First-principles data

compound	case	functional	remark	result
HF/a-Al₂O₃ with 7.2 surface OH groups per nm²	coverage 0.90 per nm², intact	r²SCAN+rVV10	one small patch, and a learned potential made the glass; the surface is metastable, as it has a lower form; at best metastable, as a reacted form is lower in r2SCAN+rVV10	surface distortion energy 0.21 eV; deformation energy of the adsorbate 0.37 eV; interaction energy of the deformed adsorbate and surface -1.52 eV; change in nonlocal dispersion energy on adsorption -0.07 eV; adsorption ΔZPE 0.05 eV; maximum adsorbate vibrational wavenumber (harmonic approximation) 1911 cm⁻¹
O₂ on an amorphous SiO₂ surface with an Si-CH₃ density of 4.1 nm⁻²	coverage 0.69 per nm², intact	r²SCAN+rVV10	one small patch, and a learned potential made the glass; at best metastable, as a reacted form is lower in r2SCAN+rVV10	surface distortion energy 0.00 eV; deformation energy of the adsorbate 0.00 eV; interaction energy of the deformed adsorbate and surface -0.14 eV; change in nonlocal dispersion energy on adsorption -0.10 eV; adsorption ΔZPE 0.01 eV; maximum adsorbate vibrational wavenumber (harmonic approximation) 1623 cm⁻¹
W(CO)6 adsorbed on Si(100)-(2×1), with one Cl on each dimer atom	coverage 0.85 per nm², intact	r²SCAN+rVV10	-	surface distortion energy 0.22 eV; deformation energy of the adsorbate 0.00 eV; interaction energy of the deformed adsorbate and surface -0.56 eV; change in nonlocal dispersion energy on adsorption -0.50 eV
aniline adsorbed on bare monoclinic HfO2(-111)	coverage 0.76 per nm², intact	r²SCAN+rVV10	-	surface distortion energy 0.26 eV; deformation energy of the adsorbate 0.11 eV; interaction energy of the deformed adsorbate and surface -2.16 eV; change in nonlocal dispersion energy on adsorption -0.55 eV